PdInSb (palladium indium antimonide) in Fmmm, no. 69; DFT-LDA; electronic density of states near the Fermi level (within about 0.2 eV): 0.359 states/eV per atom
MoPtTe4 in P-3m1; r2SCAN+SOC (remark: doubtful: the run may have ended in a false, metastable or unconverged electronic or spin state); electronic density of states near the Fermi level (within about 0.2 eV): 0.638 states/eV per atom; maximum spin magnetic moment on a single atom: 0.024 Bohr magnetons
TaF4 (tantalum(IV) fluoride) in Fmmm, no. 69; r2SCAN meta-GGA; electronic density of states near the Fermi level (within about 0.4 eV): 0.459 states/eV per atom
Co4Ga3Ge in P4/mmm, +0.5% uniaxial strain along [110]; HSE06 hybrid DFT; calculated Eg: 0.00 eV
LaPd2Ga in R-3m; TPSS; electronic density of states near the Fermi level (within about 0.2 eV): 0.574 states/eV per atom; ⟨vF⟩: 5.377 10⁵ m/s
Sn3PbSi (tin lead silicide) in R3m, no. 160; SevenNet-l3i5 (machine-learned potential); formation energy from the elements: 0.17 eV per atom
Al2SiS in I-42d, no. 122; PBEsol+D3(BJ); calculated Eg: 1.09 eV
TaRh2B4 (tantalum rhodium boride) in Immm, no. 71, +1.5% [001] uniaxial strain; HISS; calculated Eg: 0.00 eV
ordered ZnS0.5Te0.5 in P3m1, no. 156; HSE06 hybrid DFT; calculated Eg: 1.18 eV [experimental value: ZnS0.5Te0.5 (alloy): band gap 2.36 eV]
SrPtO3 (strontium platinum oxide) in P6_322, no. 182; DFT (PBEsol) (remark: doubtful); me*: 1.58 m_0
SnCd4S2Te3 in R3m; PBEsol+D3(BJ); me*: 0.14 m_0
Mg3Sc2Ru intermetallic in P4/mmm, no. 123; r2SCAN meta-GGA; formation energy from the elements: -0.30 eV per atom